Calculated properties

| Formula | Symmetry | Case | expt. | Theory | Remark | Result |
|---|---|---|---|---|---|---|
| CsHgBiF₆ | P312 | (112̄0) face, 9.4 Å film | - | HSE06 | - | surface energy σ 0.2 J/m² |
| ordered Cd₀.₆Hg₀.₄S | Imm2 | - | - | Stillinger-Weber (force field) | - | bulk elastic modulus 64 GPa |
| m-lanthanum vanadate | - | tungsten-for-vanadium substitution (W_V), 1 in 4 | - | PBEsol | - | ΔE_sub 2.5 eV |
| Rb₈SeSTe₂ | P2/m | - | - | DD-RSH-CAM | - | calculated E_gap 3.6 eV |
| BaPd₆Si₄ | P6̄m2 | neutral vacancy on the palladium sublattice (VPd) (11-fold site), 33-atom cell, from the pure elements | - | PBEsol | - | defect formation energy 2.2 eV |
| BaPdZn₂ | R3m | mercury-for-zinc substitution (HgZn) (site 2 of 2), 1 in 16 | - | PBEsol | - | ΔE_sub -0.1 eV |
| ReO3-type tungstic oxide | - | - | WO3 (monoclinic): band gap = 2.6 eV (approximate value) | PBE0 | - | calculated largest energy gap near the Fermi level 2.401 eV; calculated HOMO-LUMO gap 2.401 eV |
| Ni3Ge | P63/mmc | neutral Ge-on-Ni antisite, 24-atom cell | - | r²SCAN+rVV10 | - | density of states N(E) averaged over approximately E_F ± 0.4 eV 0.618 states/eV per atom |
| Ga₇P₂Sb₅ | Cm | zinc-for-gallium substitution (ZnGa) (site 1 of 7), 1 in 21 | - | r²SCAN | - | ΔE_sub 0.5 eV |
| magnesium thioaluminate | I4̄2m | - | - | AM05 | - | electron effective mass 0.43 m_e |
| WNi2 | P6/mmm | (10-10) surface, 3.5 Å film | - | HSE06 | - | magnetization M 0.7 Bohr magnetons per atom |
| ordered InTe₀.₅Se₀.₅ | P3̄m1 | - | - | PBEsol+D3(BJ) | doubtful: it includes the strain energy of another functional's geometry | E_form -0.3 eV per atom |
| In₂Sb₂Se₃Te₃ | P1 | - | - | r²SCAN+D3(BJ) | - | density of states N(E) averaged over approximately E_F ± 0.4 eV 0.250 states/eV per atom |
| nickel germanide | P6/mmm | (101̄0) face, 14.3 Å film | - | r²SCAN | - | mean NN distance 2.403 Å; height difference between the highest and lowest nuclei in the film 12.86 Å; minimum interatomic distance 2.315 Å |
| Ga₂Ti₂O₇ | P2₁/c | - | - | r²SCAN | - | calculated largest energy gap near the Fermi level 3.751 eV; calculated HOMO-LUMO gap 3.751 eV |
| ZrPd₃Ge₂ | Pmc2₁ | titanium-for-zirconium substitution (TiZr), 1 in 4 | - | r²SCAN+SOC | - | density of states N(E) averaged over approximately E_F ± 0.4 eV 0.553 states/eV per atom |